NiO (Fm-3m), (110) surface, 5.7 Å film | optB86b-vdW (remark: doubtful) | density of states within about 0.2 eV of the Fermi energy 1.025 states/eV per atom